When the Ti$_{3}$FeRh$_{2}$(110) surface (#123) (film thickness 4.1 Å) is calculated with r2SCAN, the average nearest-neighbor distance is 2.462 Å, the slab thickness d between the centres of the outermost atoms is 2.206 Å and the shortest interatomic contact is 2.363 Å.

When the Hf$_{2}$NiC(001) surface (#63) (film thickness 5.1 Å) is calculated with PBEsol, the surface energy σ is 2.86 J/m2.